DFT results

Formula, Symmetry, Method, Result
Ba(AsF6)F, #2, DFT-r2SCAN, single-crystal elastic constant C45 1.2 GPa; single-crystal elastic constant C46 1.2 GPa; single-crystal elastic constant C56 2.2 GPa
Tl2Zn(H2P2O7)2·2H2O, P-1, DFT-r2SCAN, single-crystal elastic constant C11 63.2 GPa; single-crystal elastic constant C12 8.0 GPa; single-crystal elastic constant C13 9.8 GPa; single-crystal elastic constant C22 47.0 GPa; single-crystal elastic constant C23 12.7 GPa; single-crystal elastic constant C33 50.7 GPa
C11H12O6, #2, r²SCAN+rVV10, single-crystal elastic constant C44 6.5 GPa; single-crystal elastic constant C55 9.5 GPa; single-crystal elastic constant C66 4.3 GPa; single-crystal elastic constant C14 2.1 GPa; single-crystal elastic constant C15 -4.3 GPa; single-crystal elastic constant C16 -3.4 GPa
Sr5MgGa4, #123, DFT-r2SCAN, single-crystal elastic constant C11 48.4 GPa; single-crystal elastic constant C12 21.2 GPa; single-crystal elastic constant C13 21.8 GPa; single-crystal elastic constant C33 42.9 GPa; single-crystal elastic constant C44 31.0 GPa; single-crystal elastic constant C66 28.4 GPa
CaCu2AgAs2, P-3m1, DFT-r2SCAN, single-crystal elastic constant C11 151 GPa; single-crystal elastic constant C12 76.9 GPa; single-crystal elastic constant C13 56.1 GPa; single-crystal elastic constant C33 68.3 GPa; single-crystal elastic constant C44 23.9 GPa; single-crystal elastic constant C14 21.0 GPa
C17H12Cl2N2O2Pb, #2, r²SCAN+rVV10, single-crystal elastic constant C11 16.7 GPa; single-crystal elastic constant C12 10.0 GPa; single-crystal elastic constant C13 14.0 GPa; single-crystal elastic constant C22 20.0 GPa; single-crystal elastic constant C23 6.8 GPa; single-crystal elastic constant C33 25.3 GPa
YPdZn, #62, DFT-r2SCAN, single-crystal elastic constant C11 130 GPa; single-crystal elastic constant C12 87.2 GPa; single-crystal elastic constant C13 61.6 GPa; single-crystal elastic constant C22 113 GPa; single-crystal elastic constant C23 100 GPa; single-crystal elastic constant C33 138 GPa
V2OF5, #1, r²SCAN+U, single-crystal elastic constant C11 69.9 GPa; single-crystal elastic constant C12 -27.8 GPa; single-crystal elastic constant C13 23.0 GPa; single-crystal elastic constant C22 74.0 GPa; single-crystal elastic constant C23 28.1 GPa; single-crystal elastic constant C33 115 GPa
C18H32O22Y2, #2, r²SCAN+rVV10, single-crystal elastic constant C11 38.5 GPa; single-crystal elastic constant C12 23.1 GPa; single-crystal elastic constant C13 17.5 GPa; single-crystal elastic constant C22 46.3 GPa; single-crystal elastic constant C23 24.1 GPa; single-crystal elastic constant C33 49.6 GPa
BiFeOTe2, #1, DFT-r2SCAN, single-crystal elastic constant C44 22.4 GPa; single-crystal elastic constant C55 16.3 GPa; single-crystal elastic constant C66 17.0 GPa; single-crystal elastic constant C14 -4.7 GPa; single-crystal elastic constant C15 -0.1 GPa; single-crystal elastic constant C16 -16.0 GPa
SrScS2F, #123, DFT-r2SCAN, single-crystal elastic constant C11 154 GPa; single-crystal elastic constant C12 49.9 GPa; single-crystal elastic constant C13 25.7 GPa; single-crystal elastic constant C33 196 GPa; single-crystal elastic constant C44 31.8 GPa; single-crystal elastic constant C66 47.3 GPa
KHo(CO3)2, C2/c, DFT-r2SCAN, single-crystal elastic constant C11 104 GPa; single-crystal elastic constant C12 98.6 GPa; single-crystal elastic constant C13 32.6 GPa; single-crystal elastic constant C22 150 GPa; single-crystal elastic constant C23 15.4 GPa; single-crystal elastic constant C33 86.9 GPa